DFT results

At the r2SCAN meta-GGA level, TiVAl2 [I4/mmm] shows an excess volume of the spin-polarised over the non-spin-polarised state of 1.86 % and a magnetic deformation ΣM of 0.46 %.